Simulation summary

gaseous TeCl(NEt2), name: chloro(diethylamido)tellurium
functional: ωB97M-V//ωB97X-D3(BJ)
remark: the ion is at best metastable
change in the cation's energy on relaxing from the neutral's geometry: -0.48 eV

gaseous MnCp(CO)(N2), name: carbonyl(cyclopentadienyl)(dinitrogen)manganese
functional: ωB97M-V//ωB97X-D3(BJ)
remark: a ground state's spin is unsure
change in the cation's energy on relaxing from the neutral's geometry: -0.50 eV